Computed values

compound	symmetry	system	theory	result
HfTiZr$_{2}$O$_{8}$	I$\bar{4}$2m	-	r2SCAN meta-GGA	lattice parameter a 5.033 Å; unit-cell parameter c 10.43 Å; crystal density 6.745 g/cm³; mean distance to the closest neighbouring atom 1.980 Å; smallest first-neighbour distance of zirconium 2.052 Å; maximum first-shell Zr–neighbour separation r$_{max}$ 2.052 Å
Ti3Sn	Pm-3m	+0.75% uniaxial strain along [001]	GGA-PBE	electronic density of states near the Fermi level (within about 0.2 eV) 1.425 states/eV per atom; mean Fermi velocity ⟨v$_{F}$⟩ 1.832 10⁵ m/s; E$_{strained}$ − E$_{unstrained}$ 0.100 meV/atom; uniaxial tensile stress (negative in compression) 0.242 GPa
GeSi$_{9}$C$_{2}$	P3m1	+0.75% biaxial strain parallel to (0001)	optB86b-vdW	electronic density of states near the Fermi level (within about 0.4 eV) 0.085 states/eV per atom
Pr$_{4}$CoGa$_{12}$	Im$\bar{3}$m	-	GGA-PBE	E$_{form}$ -0.54 eV atom⁻¹